Formula & Space group & Theory & Unscreened Drude plasma energy [eV] & Minimum unscreened plasma energy over polarizations [eV] & Lowest-energy plasmon [eV] & Localised surface plasmon Q factor (−ε$_1$/ε$_2$) for 633 nm light & Absorptance averaged over the solar spectrum in the opaque limit [%] & T$_{lum}$ (film thickness 10 nm) [%] \\
\hline
intermetallic ZnGa$_3$Sn & P2$_1$/m, #11 & r2SCAN & 6.41 & 5.16 & 13.47 & 1.2 & 18 & 11 \\